{"formula": "GeHfO4", "sg": "P2_1, monoclinic", "xc": "SevenNet-0 (machine-learned potential)", "formation energy from the elements [eV/atom]": -2.5}
{"formula": "cotunnite (PbCl2)", "case": "+3.6% biaxial (010) strain at constant perpendicular cell length", "xc": "GGA-PBEsol", "me* [m_e]": 1.09}
{"formula": "InGaNAs", "sg": "P3m1, trigonal", "case": "biaxially strained by +0.8% in the (0001) plane", "xc": "PET-MAD-S 1.6 (machine-learned potential)", "V/N [Å³/atom]": 19}
{"formula": "BaSrZr2O6", "sg": "P4/mmm, tetragonal", "xc": "GGA-PBE", "me* [m_e]": 0.46}
{"formula": "Li2Au", "sg": "R3m, rhombohedral", "xc": "rev-vdW-DF2", "theoretical energy gap [eV]": 0.0}
{"formula": "vacancy-ordered double perovskite Cs2TeI6", "case": "+2.4% shear, axes [110] and [001]", "xc": "GGA-PBEsol", "avg. NN distance rNN [Å]": 3.185, "minimum first-shell distance around Cs [Å]": 4.068, "d_max from Cs to its first coordination shell [Å]": 4.142}
{"formula": "hexagonal CdTe", "case": "hexagonal wurtzite as starting point", "xc": "GGA-PBE", "elastic tensor component C33 [GPa]": 61.82, "elastic tensor component C44 [GPa]": 11.01, "Poisson's ratio (Hill)": 0.335, "polycrystalline longitudinal sound velocity [km/s]": 3.085, "S-wave velocity of the polycrystalline material [km/s]": 1.538, "elastic Debye temperature θD [K]": 155.2, "experiment": "CdTe (F-43m): Poisson's ratio = 0.4; CdTe (phase not stated): Debye temperature = 158 K (low-temperature limit); CdTe (zincblende, F-43m): longitudinal speed of sound = 3.35 km/s, transverse speed of sound = 1.7 km/s (300 K)"}
{"formula": "Sr2SbNbO6", "sg": "P4/mmm", "xc": "HSE06", "theoretical energy gap [eV]": 0.0}